Simulation summary

amorphous InGaZnO4, O atom (bonded to 4 In; 3.28 Å from the defect) at an O vacancy (charge +2; the missing O was bonded to 1 In, 1 Ga and 2 Zn; nearest metals Zn at 2.2 Å, Zn at 2.4 Å, In at 2.4 Å, Ga at 3.0 Å and In at 3.6 Å) | r²SCAN (remark: such values missed their lab check; a learned potential made the glass; includes a lasting rearrangement of the glass) | C_Q(¹⁷O) -2.58 MHz | electric-field-gradient (EFG) asymmetry η 0.37
wurtzite AlN (P63mc), Ta migration by the interstitial mechanism, path: the lowest for long-range travel within one plane, charge +2 | HSE (remark: not checked against measurements) | barrier height for migration 1.64 eV | activation volume for migration (positive when the barrier increases with pressure) -0.5 Å^3
amorphous In-Ga-Zn oxide (In:Ga:Zn = 3:1:2), Ga atom (with a share of the trapped electrons; neighbours O at 1.88, 1.94 and 2.00 Å; nearest metal Zn at 2.42 Å; 4.23 Å from the defect) at interstitial H (charge -1; as a hydroxyl; nearest metals Zn at 2.4 Å, Zn at 2.4 Å, Zn at 2.5 Å, In at 2.8 Å and In at 2.9 Å) | LAK on r2SCAN geometries (remark: such values missed their lab check; a learned potential made the glass; metals trap two of the electrons, and in HSE06 such forms are almost never as stable as charge +1) | C_Q(⁷¹Ga) -30.0 MHz | electric-field-gradient (EFG) asymmetry η 0.57
OH-terminated amorphous HfO2 (6.7 OH nm⁻²), reaction O-H* + Si(nPr)(OMe)3 → O-Si(nPr)(OMe)2* + MeOH (Si(nPr)(OMe)3 = trimethoxy(propyl)silane), cell footprint 1.19 nm² | r2SCAN+rVV10 (remark: not checked against measurements; one patch of a glass that a learned potential made; other bonds change too) | ΔEr for forming the adsorbed products from the non-interacting reactants -1.68 eV | ΔEr for non-interacting reactants going to non-interacting products -0.80 eV | ΔE_des (gaseous product) 0.88 eV